Computed values

near-interface V_O, monoclinic HfO2(001) on amorphous SiO2, 4.6 Å into the amorphous SiO2 from interface 2, at a site bonded to 2 Si by TASK (remark: one site in one model; not converged with the cell's size; the same calculation in HSE06 missed its lab check) → trap level E_t(+2/0) above E_V of monoclinic HfO2 1.54 eV